Computed values

| crystal | space group | method | magnetic moment [μB/atom] |
|---|---|---|---|
| 1:2 ordered perovskite Ba₃CaTa₂O₉ | - | r2SCAN | 0.00 |
| Cu₃SiO₄ | C2, monoclinic | HSE06 | 0.00 |
| wurtzite HgSe | P63mc | r2SCAN+rVV10 | 0.00 |
| Sb2O3 | Fd-3m | r2SCAN | 0.00 |
| Bi2O2(SO3) | P1 | r2SCAN+rVV10 | 0.00 |
| YGa₃S₆ | R3̄, rhombohedral | r2SCAN | 0.00 |
| Zr₂MoO₆ | C2/m, monoclinic | r2SCAN | 0.00 |
| CaTiTeO₆ | P312, trigonal | r2SCAN | 0.00 |
| Fe5B6 | Cmmm | r2SCAN | 0.83 |
| CuTi₂O₅ | C2/c, monoclinic | r2SCAN+U | 0.00 |
| RbGe3As3 | Pnma | r2SCAN+rVV10 | 0.00 |
| V6Mo5Al | Immm | r2SCAN | 0.00 |
| YCuSn | P63mc | r2SCAN | 0.00 |
| ZnBeTe2 | P-4m2 | r2SCAN+rVV10 | 0.00 |
| Hg3CdS4 | P-43m | r2SCAN+rVV10 | 0.00 |
| MnB₄ | Pnnm, orthorhombic | r2SCAN | 0.00 |